First-principles data

1. Mn1 S2 in R3̄m, no. 166, freestanding sheet, 4 layers: rVV10 E_vac − EF 5.9 eV
2. Ge2 Hf3 Si1 Ti3 (101̄0) surface in P6̄2m, no. 189, 18.1 Å film: optB86b-vdW (remark: doubtful: it includes the strain energy of another functional's geometry) E_surf 2.5 J m-2
3. Sc1 Si1 Y1 in I4/mmm, no. 139: SevenNet-l3i5 (machine-learned potential) B0 77 GPa
4. Ba2 In6 Sn1 (101̄0) surface in P3̄m1, no. 164, 11.7 Å film: SG4 (remark: doubtful: it includes the strain energy of another functional's geometry) E_surf 0.5 J m-2